Simulation summary

| compound | space group | system | method | remark | result |
|---|---|---|---|---|---|
| Co2C | Pnnm | -2.25% uniaxial strain along [100] | LAK | doubtful: the average over energy may be far from the value at the Fermi level itself, and can even change the other way | density of states within about 0.2 eV of the Fermi energy 0.833 states/eV per atom |
| AlF6NiTl | P312, No. 149 | - | CHGNet 0.3.0 (machine-learned potential) | - | Hill-averaged shear modulus GH 14.20 GPa; Hill-averaged Young's modulus 37.71 GPa; c11 76.99 GPa; c12 35.32 GPa; c13 21.90 GPa; c33 40.69 GPa |
| ordered MgSi0.5Ge0.5O3 | C2/m, No. 12 | - | MACE-MPA-0 (machine-learned potential) | without LO-TO splitting | highest Γ-point phonon frequency 749 1/cm |
| ordered ScP0.5As0.5 | P63/mmc, No. 194 | - | PET-OMat-S (machine-learned potential) | - | K0 89 GPa |
| GaLa2O2 | I4/mmm, No. 139 | - | DFT (LDA) | - | mean atomic volume 21.0 Å^3/atom |
| IrLiNbTl | F-43m, No. 216 | on the lattice of LiNbIrAl | HSE12 | - | effective mass of electrons 0.39 m₀ |
| Al4NSb3 | Cm, No. 8 | - | DFT (PBEsol) | - | density of states within about 0.2 eV of the Fermi energy 0.148 states/eV per atom |
| AuPt3Sn8 | R-3, No. 148 | - | DFT (r2SCAN) | - | mean atomic volume 23.9 Å^3/atom |